First-principles data

GaAl₂In₅N₈ (Cm, #8) was studied in r²SCAN+rVV10, where its energy of mixing from In5Al3N8 and In5Ga3N8 in the Cm structure equals 0.738 meV/atom.